Computed values

We ran ωB97M-V/SMD//B3LYP-D4 on the aqueous etch step in which H2O, aided by the H2PO4⁻ ion, breaks the Si-O bond of the SiO2 model cluster SiF3-OSi(OH)3 (3 further explicit waters, etchant at 1 mol/L, associative path) (remark: this method missed its lab check) and found that its electronic energy of the reactant complex relative to the separated reactants is -57.2 kJ/mol, its electronic energy of the first intermediate relative to the separated reactants (adduct) is -79.9 kJ/mol, its electronic energy of the second transition state relative to the separated reactants (H transfer) is -67.4 kJ/mol, its electronic energy of the second intermediate relative to the separated reactants (adduct) is -97.0 kJ/mol, its electronic energy of the third transition state relative to the separated reactants (H transfer) is -48.5 kJ/mol and its electronic energy of the third intermediate relative to the separated reactants (adduct) is -49.3 kJ/mol.
When Si-N bond breaking by HF(aq) plus H3O⁺(aq) in SiCN modeled as a Si(OH)3-N(CH3)2 cluster (3 further explicit waters, etchant at 1 mol/L, its parts already together, associative path) is calculated with ωB97M-V/SMD//B3LYP-D4 (remark: this method missed its lab check), the electronic energy of the reactant complex relative to the separated reactants is -110.9 kJ/mol, the electronic energy of the first transition state relative to the separated reactants (Si-F forms and H transfer) is -100.2 kJ/mol, the electronic energy of the intermediate relative to the separated reactants (adduct) is -157.3 kJ/mol, the electronic energy of the second transition state relative to the separated reactants (Si-N breaks and H transfer) is -117.7 kJ/mol and the electronic energy of the product complex relative to the separated reactants is -211.0 kJ/mol.
We ran ωB97M-V/SMD//B3LYP-D4 on aqueous-phase Si–N bond cleavage by H2O, aided by ethylenediamine, in the SiN_x model cluster SiF3-N(SiH3)2 (3 further explicit waters, etchant at 1 mol/L, associative path) (remark: this method missed its lab check) and found that its electronic energy of the reactant complex relative to the separated reactants is -31.9 kJ/mol, its electronic energy of the first intermediate relative to the separated reactants (adduct) is -62.1 kJ/mol, its electronic energy of the second transition state relative to the separated reactants (2 H transfers) is -56.2 kJ/mol, its electronic energy of the second intermediate relative to the separated reactants (adduct) is -130.2 kJ/mol, its electronic energy of the third transition state relative to the separated reactants (Si-O forms and H transfer) is -91.1 kJ/mol and its electronic energy of the third intermediate relative to the separated reactants (adduct) is -120.1 kJ/mol.
When aqueous-phase silicon–nitrogen bond hydrolysis assisted by H3PO4 in silicon nitride modeled as the Si(NHSiH3)2(NH2)-NHSiH3 cluster (3 further explicit waters, etchant at 1 mol/L, associative path) is calculated with ωB97M-V/SMD//B3LYP-D4 (remark: this method missed its lab check), the electronic energy of the reactant complex relative to the separated reactants is -69.1 kJ/mol, the electronic energy of the first transition state relative to the separated reactants (Si-O forms) is -48.3 kJ/mol, the electronic energy of the first intermediate relative to the separated reactants (adduct) is -65.8 kJ/mol, the electronic energy of the second transition state relative to the separated reactants (2 H transfers) is -46.2 kJ/mol, the electronic energy of the second intermediate relative to the separated reactants (adduct) is -94.5 kJ/mol and the electronic energy of the third transition state relative to the separated reactants (Si-N breaks) is -80.3 kJ/mol.
We ran ωB97M-V/SMD//B3LYP-D4 on the aqueous cleavage of the Si-C bond of SiF3-CH(SiH3)2 (a cluster model of SiC or SiCO) by F⁻ (3 further explicit waters, etchant at 1 mol/L, associative path) (remark: this method missed its lab check) and found that its electronic energy of the reactant complex relative to the separated reactants is -32.2 kJ/mol, its electronic energy of the first transition state relative to the separated reactants (Si-F forms and Si-O forms) is 11.8 kJ/mol, its electronic energy of the intermediate relative to the separated reactants (adduct) is -87.9 kJ/mol, its electronic energy of the second transition state relative to the separated reactants (Si-C breaks and H transfer) is 30.1 kJ/mol and its electronic energy of the product complex relative to the separated reactants is -172.5 kJ/mol.
We ran ωB97M-V/SMD//B3LYP-D4 on the aqueous cleavage of the Si-Si bond of SiH(SiH3)2-SiH3 (a cluster model of silicon) by F⁻ (3 further explicit waters, etchant at 1 mol/L, direct path with no adduct) (remark: this method missed its lab check) and found that its electronic energy of the reactant complex relative to the separated reactants is -33.0 kJ/mol, its electronic energy of the first transition state relative to the separated reactants (Si-F forms, Si-O forms and Si-Si breaks) is 62.2 kJ/mol, its electronic energy of the intermediate relative to the separated reactants (with the bond broken and a new group on the center) is 41.1 kJ/mol, its electronic energy of the second transition state relative to the separated reactants (H transfer) is 57.6 kJ/mol and its electronic energy of the product complex relative to the separated reactants is -71.2 kJ/mol.
We ran ωB97M-V/SMD//B3LYP-D4 on the aqueous cleavage of the Si-H bond of Si(OH)-H on an edge of a ten-atom cage cut from silicon and capped with H, as on a (100) face (a cluster model of silicon) by water (3 further explicit waters, in pure water, associative path) (remark: this method missed its lab check) and found that its electronic energy of the reactant complex relative to the separated reactants is -37.3 kJ/mol, its electronic energy of the first transition state relative to the separated reactants (Si-O forms and 2 H transfers) is 42.8 kJ/mol, its electronic energy of the intermediate relative to the separated reactants (adduct) is 32.1 kJ/mol, its electronic energy of the second transition state relative to the separated reactants (Si-H breaks and 2 H transfers) is 60.4 kJ/mol and its electronic energy of the product complex relative to the separated reactants is -88.2 kJ/mol.
When the aqueous cleavage of the Si-Si bond of SiH2(OH)-Si(SiH3)3 (a cluster model of silicon) by OH⁻ (3 further explicit waters, etchant at 1 mol/L, associative path) is calculated with ωB97M-V/SMD//B3LYP-D4 (remark: this method missed its lab check), the electronic energy of the reactant complex relative to the separated reactants is -83.4 kJ/mol, the electronic energy of the first transition state relative to the separated reactants (Si-O forms) is -31.4 kJ/mol, the electronic energy of the first intermediate relative to the separated reactants (adduct) is -80.2 kJ/mol, the electronic energy of the second transition state relative to the separated reactants (Si-Si breaks) is -80.6 kJ/mol, the electronic energy of the second intermediate relative to the separated reactants (with the bond broken and a new group on the center) is -124.5 kJ/mol and the electronic energy of the third transition state relative to the separated reactants (H transfer) is -84.7 kJ/mol.
We ran ωB97M-V/SMD//B3LYP-D4 on the solution-phase oxidation by HO2⁻ of the Si–Si linkage in Si(OH)2F–SiH3 (a cluster mimicking silicon, with water as solvent) (3 further explicit waters, etchant at 1 mol/L, multistep oxidation) (remark: this method missed its lab check) and found that its electronic energy of the reactant complex relative to the separated reactants is -86.5 kJ/mol, its electronic energy of the first transition state relative to the separated reactants (Si-O forms) is -65.7 kJ/mol, its electronic energy of the intermediate relative to the separated reactants (adduct) is -101.0 kJ/mol, its electronic energy of the second transition state relative to the separated reactants (Si-O forms, Si-Si breaks, O-O breaks and H transfer) is -60.9 kJ/mol and its electronic energy of the product complex relative to the separated reactants is -637.1 kJ/mol.
We ran ωB97M-V/SMD//B3LYP-D4 on the aqueous cleavage of the Hf-O bond of Hf(OH)3-OAl(OH)2(H2O) (a cluster model of doped or mixed HfO2) by HF2⁻ (3 further explicit waters, etchant at 1 mol/L, a path on which the metal first binds the new group) (remark: this method missed its lab check; includes the metal's uptake of water; the metal may hold too few waters; forms with a further bridge, which can be much lower, were left out) and found that its electronic energy of the reactant complex relative to the separated reactants is -158.3 kJ/mol, its electronic energy of the first transition state relative to the separated reactants (Hf-F forms) is -124.2 kJ/mol, its electronic energy of the first intermediate relative to the separated reactants (with the bond whole and a new group other than water on the metal) is -197.0 kJ/mol, its electronic energy of the second transition state relative to the separated reactants (Hf-F forms) is -137.3 kJ/mol, its electronic energy of the second intermediate relative to the separated reactants (with the bond whole and a new group other than water on the metal) is -233.1 kJ/mol and its electronic energy of the third transition state relative to the separated reactants (Hf-O breaks) is -167.1 kJ/mol.
We ran ωB97M-V/SMD//B3LYP-D4 on HF2⁻-induced splitting of Si(OH)3-GeH3 (SiGe model cluster) at its Si–Ge bond under aqueous conditions (3 further explicit waters, etchant at 1 mol/L, associative path) (remark: this method missed its lab check) and found that its electronic energy of the reactant complex relative to the separated reactants is -56.9 kJ/mol, its electronic energy of the first transition state relative to the separated reactants (Si-F forms and H transfer) is -25.4 kJ/mol, its electronic energy of the first intermediate relative to the separated reactants (adduct) is -42.5 kJ/mol, its electronic energy of the second transition state relative to the separated reactants (Si-Ge breaks and H transfer) is -25.8 kJ/mol, its electronic energy of the second intermediate relative to the separated reactants (with the bond broken and a new group on the center) is -53.6 kJ/mol and its electronic energy of the third transition state relative to the separated reactants (H transfer) is -43.2 kJ/mol.
When Ge–Si oxidation by HO2⁻(aq) in SiGe modeled as the GeF3-SiH3 cluster (3 further explicit waters, etchant at 1 mol/L, multistep oxidation) is calculated with ωB97M-V/SMD//B3LYP-D4 (remark: this method missed its lab check), the electronic energy of the reactant complex relative to the separated reactants is -20.3 kJ/mol, the electronic energy of the intermediate relative to the separated reactants (with the bond broken and nothing in its place) is -208.9 kJ/mol, the electronic energy of the second transition state relative to the separated reactants (Ge-O forms and O-O breaks) is -125.5 kJ/mol and the electronic energy of the product complex relative to the separated reactants is -594.4 kJ/mol.
When OH⁻-induced splitting of Ga(OH)2(H2O)-OGa(OH)2(H2O) (Ga2O3 model cluster) at its Ga–O bond under aqueous conditions (3 further explicit waters, etchant at 1 mol/L, hydrolysis) is calculated with ωB97M-V/SMD//B3LYP-D4 (remark: this method missed its lab check; includes the metal's uptake of water; the metal may hold too few waters; forms with a further bridge, which can be much lower, were left out), the electronic energy of the reactant complex relative to the separated reactants is -149.9 kJ/mol, the electronic energy of the transition state relative to the separated reactants (Ga-O breaks) is -121.4 kJ/mol and the electronic energy of the product complex relative to the separated reactants is -130.6 kJ/mol.
We ran ωB97M-V/SMD//B3LYP-D4 on the aqueous cleavage of the Ti-N bond of Ti(NH2)3-NHTi(NH2)3 (a cluster model of a nitrogen-rich nitride of Ti) by HF with H3O⁺ (3 further explicit waters, etchant at 1 mol/L, its parts already together, a path on which the metal first binds the new group) (remark: this method missed its lab check; includes the metal's uptake of water; the metal may hold too few waters; forms with a further bridge, which can be much lower, were left out) and found that its electronic energy of the reactant complex relative to the separated reactants is -650.4 kJ/mol, its electronic energy of the first transition state relative to the separated reactants (Ti-F forms) is -630.5 kJ/mol, its electronic energy of the first intermediate relative to the separated reactants (with the bond whole and a new group other than water on the metal) is -699.2 kJ/mol, its electronic energy of the second transition state relative to the separated reactants (2 H transfers) is -564.3 kJ/mol, its electronic energy of the second intermediate relative to the separated reactants (with the bond whole and a new group other than water on the metal) is -622.3 kJ/mol and its electronic energy of the product complex relative to the separated reactants is -737.4 kJ/mol.
We ran ωB97M-V/SMD//B3LYP-D4 on HBr attack on a GaCl2(H2O)-SbH2 cluster representing GaSb with Ga–Sb bond rupture in aqueous medium (3 further explicit waters, etchant at 1 mol/L, its parts already together, a path on which the metal first binds the new group) (remark: this method missed its lab check; a structure keeps a stray imaginary mode; includes the metal's uptake of water; the metal may hold too few waters) and found that its electronic energy of the reactant complex relative to the separated reactants is -48.2 kJ/mol.
We ran ωB97M-V/SMD//B3LYP-D4 on HF-assisted hydrolysis of the Si-F bond of Si(SiH3)3-F (cluster model of halogen-etched Si) in water (3 further explicit waters, etchant at 1 mol/L, associative path) (remark: this method missed its lab check) and found that its electronic energy of the reactant complex relative to the separated reactants is -36.1 kJ/mol, its electronic energy of the intermediate relative to the separated reactants (adduct) is -12.0 kJ/mol, its electronic energy of the second transition state relative to the separated reactants (Si-F breaks and H transfer) is 12.1 kJ/mol and its electronic energy of the product complex relative to the separated reactants is -8.6 kJ/mol.
When the aqueous oxidation of the Si-H bond of Si-H at a corner of a ten-atom cage cut from silicon and capped with H, as on a (111) face (a cluster model of silicon) by peracetic acid (3 further explicit waters, etchant at 1 mol/L, one-step oxidation) is calculated with ωB97M-V/SMD//B3LYP-D4 (remark: this method missed its lab check), the electronic energy of the reactant complex relative to the separated reactants is -32.9 kJ/mol and the electronic energy of the product complex relative to the separated reactants is -443.5 kJ/mol.
We ran ωB97M-V/SMD//B3LYP-D4 on hydrolysis of Si(NH2)3–NHSi(CH3)3 (a cluster mimicking SiCN) at the Si–N bond promoted by H3PO4(aq) (3 further explicit waters, etchant at 1 mol/L, associative path) (remark: this method missed its lab check) and found that its electronic energy of the reactant complex relative to the separated reactants is -87.1 kJ/mol, its electronic energy of the first transition state relative to the separated reactants (Si-O forms) is -74.7 kJ/mol, its electronic energy of the first intermediate relative to the separated reactants (adduct) is -98.3 kJ/mol, its electronic energy of the second transition state relative to the separated reactants (2 H transfers) is -74.4 kJ/mol, its electronic energy of the second intermediate relative to the separated reactants (adduct) is -153.1 kJ/mol and its electronic energy of the third transition state relative to the separated reactants (H transfer) is -135.5 kJ/mol.
When the aqueous oxidation of the Si-Si bond of SiH2(OH)-SiH2BH3⁻ (a cluster model of boron-doped silicon) by peracetic acid (3 further explicit waters, etchant at 1 mol/L, multistep oxidation) is calculated with ωB97M-V/SMD//B3LYP-D4 (remark: this method missed its lab check), the electronic energy of the reactant complex relative to the separated reactants is -42.1 kJ/mol, the electronic energy of the first transition state relative to the separated reactants (Si-O forms) is 28.8 kJ/mol, the electronic energy of the intermediate relative to the separated reactants (adduct) is -14.6 kJ/mol, the electronic energy of the second transition state relative to the separated reactants (2 Si-O bonds form, Si-Si breaks and O-O breaks) is 46.4 kJ/mol and the electronic energy of the product complex relative to the separated reactants is -587.4 kJ/mol.
When the aqueous cleavage of the Si-Si bond of SiF3-SiH3 (a cluster model of silicon) by water (3 further explicit waters, in pure water, associative path) is calculated with ωB97M-V/SMD//B3LYP-D4 (remark: this method missed its lab check), the electronic energy of the reactant complex relative to the separated reactants is -24.4 kJ/mol, the electronic energy of the first transition state relative to the separated reactants (Si-O forms and H transfer) is 4.7 kJ/mol, the electronic energy of the intermediate relative to the separated reactants (adduct) is -37.4 kJ/mol, the electronic energy of the second transition state relative to the separated reactants (Si-Si breaks and 3 H transfers) is 56.4 kJ/mol and the electronic energy of the product complex relative to the separated reactants is -138.7 kJ/mol.
We ran ωB97M-V/SMD//B3LYP-D4 on the splitting of the Ge-Ge bond by HF under aqueous conditions in the GeH(GeH3)F-GeH3 cluster representing germanium (3 further explicit waters, etchant at 1 mol/L, associative path) (remark: this method missed its lab check) and found that its electronic energy of the reactant complex relative to the separated reactants is -28.2 kJ/mol, its electronic energy of the first transition state relative to the separated reactants (Ge-F forms and 2 H transfers) is -10.7 kJ/mol, its electronic energy of the first intermediate relative to the separated reactants (adduct) is -11.3 kJ/mol, its electronic energy of the second transition state relative to the separated reactants (Ge-Ge breaks) is 92.8 kJ/mol, its electronic energy of the second intermediate relative to the separated reactants (with the bond broken and a new group on the center) is 94.8 kJ/mol and its electronic energy of the third transition state relative to the separated reactants (2 H transfers) is 97.4 kJ/mol.
We ran ωB97M-V/SMD//B3LYP-D4 on H3PO4-assisted hydrolysis of the Si–O bond in Si(OSiH3)2(CH3)-OSiH3 (a low-k organosilicate cluster model) in aqueous solution (3 further explicit waters, etchant at 1 mol/L, associative path) (remark: this method missed its lab check) and found that its electronic energy of the reactant complex relative to the separated reactants is -39.1 kJ/mol, its electronic energy of the first transition state relative to the separated reactants (Si-O forms and 2 H transfers) is 38.2 kJ/mol, its electronic energy of the intermediate relative to the separated reactants (adduct) is 34.6 kJ/mol, its electronic energy of the second transition state relative to the separated reactants (Si-O breaks and 2 H transfers) is 36.4 kJ/mol and its electronic energy of the product complex relative to the separated reactants is -29.1 kJ/mol.
We ran ωB97M-V/SMD//B3LYP-D4 on the aqueous cleavage of the Si-O bond of Si(OSi(OH)3)2(OH)-OSi(OH)3 (a cluster model of SiO2) by HF (3 further explicit waters, etchant at 1 mol/L, associative path) (remark: this method missed its lab check) and found that its electronic energy of the reactant complex relative to the separated reactants is -53.8 kJ/mol, its electronic energy of the first transition state relative to the separated reactants (Si-F forms and H transfer) is -13.2 kJ/mol, its electronic energy of the intermediate relative to the separated reactants (adduct) is -26.6 kJ/mol, its electronic energy of the second transition state relative to the separated reactants (Si-O breaks and H transfer) is -18.0 kJ/mol and its electronic energy of the product complex relative to the separated reactants is -65.1 kJ/mol.
When the aqueous cleavage of the Si-O bond of Si(OH)2-O in the ring Si(OH)2O(Si(OH)2O)3 (a cluster model of SiO2) by OH⁻ (3 further explicit waters, etchant at 1 mol/L, associative path) is calculated with ωB97M-V/SMD//B3LYP-D4 (remark: this method missed its lab check), the electronic energy of the reactant complex relative to the separated reactants is -131.4 kJ/mol, the electronic energy of the first transition state relative to the separated reactants (Si-O forms and H transfer) is -92.9 kJ/mol, the electronic energy of the intermediate relative to the separated reactants (adduct) is -110.2 kJ/mol, the electronic energy of the second transition state relative to the separated reactants (Si-O breaks) is -91.1 kJ/mol and the electronic energy of the product complex relative to the separated reactants is -117.5 kJ/mol.